transition-state theory on r²SCAN+rVV10 (no better than guessing on published processes) predicts that the initial uptake of bis(ethylcyclopentadienyl)ruthenium with no inhibitor on bare Ru(0001) versus amorphous Al2O3 with 7.2 F per nm² (precursor at 10 Pa) (remark: this method missed its lab check on sticking probabilities; first steps on ideal surfaces, not a film's selectivity; one patch of a glass that a learned potential made; the limits are for a further step that takes 1 s or no time; the slab has a lower form; this approach missed its lab check on selectivity; uptake on Ru(0001) may be too high; uptake on fluorinated Al2O3 may be too low) has a lower limit of the decimal logarithm of the uptake rate on Ru(0001) relative to that on fluorine-treated Al₂O₃ at 150 °C of 0.0, a lower limit of the decimal logarithm of the uptake rate on Ru(0001) relative to that on fluorine-treated Al₂O₃ at 250 °C of 28.0, a lower limit of the decimal logarithm of the uptake rate on Ru(0001) relative to that on fluorine-treated Al₂O₃ at 350 °C of 24.3, an upper limit of log₁₀ of R(Ru(0001))/R(F-passivated Al₂O₃) at T = 150 °C of 41.1, an upper limit of log₁₀ of R(Ru(0001))/R(F-passivated Al₂O₃) at T = 250 °C of 36.7 and an upper limit of log₁₀ of R(Ru(0001))/R(F-passivated Al₂O₃) at T = 350 °C of 33.7.